Simulation summary

crystal & symmetry & method & remark & largest spin moment on one atom [μB] \\
\hline
FeMgO$_2$ & #12 & revPBE & not the ground state & 3.589 \\